First-principles data

GeO2(110) (P42/mnm) with a Zr3AlN(021) (Cmcm) overlayer / r2SCAN+rVV10 with HSE06 band edges (remark: this method failed a lab check: a barrier's change between two metals on one substrate) / Schottky barrier Φ_n: -0.0868 eV / Schottky barrier Φ_p: 3.84 eV
SrF2(111) (Fm-3m)/RbHoSe2(0001) (R-3m) junction / r2SCAN+rVV10 / work of separation per unit area: 0.238 J/m2 / shortest film–substrate distance: 3.01 Å / interface dipole potential: 0.874 eV
Im-3m Ta(111) on P-3m1 HfTe2(0001) / r2SCAN+rVV10 / work of separation per unit area: 1.55 J/m2 / shortest film–substrate distance: 2.68 Å / V_CPD: -1.03 eV
Ti-terminated tetragonal perovskite-structured PbTiO3(100) covered by Ir(001) / r2SCAN+rVV10 / metal–substrate distance: 1.71 Å
HfSi2 on InGaAs2(001) / r2SCAN with HSE06 band edges (remark: this method failed a lab check: a barrier's change between two contacts on one III–V crystal; this method failed a lab check: a barrier's change between two nitrides or other such compounds on Si or Ge) / Schottky barrier Φ_n: -0.153 eV / Schottky barrier Φ_p: 0.672 eV
Rb2K2Ge9 [I4mm] / r2SCAN / ρ_calc: 3.61 g/cm^3 / energy relative to competing phases: 38 meV/atom / cohesion energy: 3.07 eV/atom
MgCl2(0001) (P-3m1)/AgScO2(01-12) (R-3m) junction / r2SCAN+rVV10 / work of separation per unit area: 0.306 J/m2 / shortest film–substrate distance: 3.07 Å / interface dipole potential: -0.392 eV
MoS2(0001) (P63/mmc) deposited on ZnGeO3(0001) (R-3) / r2SCAN+rVV10 with HSE06 band edges / valence band step from ZnGeO3 to MoS2: 1.37 eV / conduction band step from ZnGeO3 to MoS2: -1.65 eV